| Compound | Symmetry | Method | min. optical phonon freq. at Γ (imag. as negative) [cm⁻¹] |
|---|---|---|---|
| Mn2B | I4/mcm | DFT-HSE06 | -79.62 |